{"compound": "orthorhombic Ru₂N", "space_group": "Pnnm, no. 58", "method": "HSE06", "formation enthalpy [eV atom⁻¹]": 0.47}
{"compound": "monoclinic ZnCdH₂O₂F₂", "space_group": "Pm, no. 6", "method": "r²SCAN+D3(BJ)-ATM", "hole eff. mass (directional harmonic avg.) [m_0]": 1.630}
{"compound": "tetragonal Mg₃Si₂", "space_group": "P4/mbm, no. 127", "method": "HSE06", "softest optical mode frequency at q = 0 (negative if unstable) [cm^-1]": 139.7}
{"compound": "monoclinic In₂GaAs₂Sb", "space_group": "Cm, no. 8", "method": "PET-OMAD-S (machine-learned potential)", "mean atomic volume [A^3/atom]": 28.2}